First-principles data

| formula | symmetry | functional | remark | mean electron mass [m_e] |
|---|---|---|---|---|
| trigonal PtHfS3Te | P3m1, trigonal | r2SCAN+SOC | - | 0.68 |
| trigonal Nb2Na2Se3O | P3m1, trigonal | WC | - | 0.61 |
| monoclinic GeF4 | C2/c, monoclinic | GAM | - | 0.75 |
| monoclinic NO2 | P2_1/c, monoclinic | rMGGAC | doubtful | 4.40 |